{"formula": "copper zinc oxide (CuZnO2)", "sg": "#187", "xc": "HSE03", "remark": "doubtful", "magnetic moment [Bohr magnetons per atom]": 0.07}
{"formula": "Na2PdC2", "sg": "P-3m1", "case": "at 2.5 GPa", "xc": "r2SCAN", "remark": "doubtful", "hole effective mass mh* harmonically averaged over directions [m₀]": 1.699}
{"formula": "tin silicide (Sn7Si5)", "sg": "#156", "case": "ε_biax = -1% in the (0001) plane", "xc": "PBEsol", "electronic density of states near the Fermi level (within about 0.4 eV) [states/eV per atom]": 0.147, "average in-plane normal stress (+ tensile, − compressive) [GPa]": -1.069}
{"formula": "rock-salt vanadium carbide", "sg": "#225", "xc": "SCAN", "electronic density of states near the Fermi level (within about 0.2 eV) [states/eV per atom]": 0.537, "average Fermi velocity [10⁵ m/s]": 4.929}
{"formula": "Ag2ClF", "sg": "#123", "xc": "PET-MAD-S 1.6 (machine-learned potential)", "remark": "without LO-TO splitting", "top zone-centre optical mode [cm⁻¹]": 255}
{"formula": "TiSn2S5Se", "sg": "#156", "xc": "MACE-MPA-0+D3(BJ) (machine-learned potential)", "min. optical phonon freq. at Γ (imag. as negative) [cm⁻¹]": 24.09}
{"formula": "TaPtAs2Br2", "sg": "#6", "case": "under uniaxial strain of +1% in the [010] direction", "xc": "PBE+D3(BJ)", "longest Ta–X distance (X = first-shell neighbor) [Å]": 2.869}
{"formula": "chromium iron cobalt nitride (CrFeCo2N4)", "sg": "#8", "case": "ε_biax = -1.5% in the (001) plane", "xc": "r2SCAN", "longest N–X distance (X = first-shell neighbor) [Å]": 1.870, "ε⊥ (normal to the (001) plane) [%]": 2.023}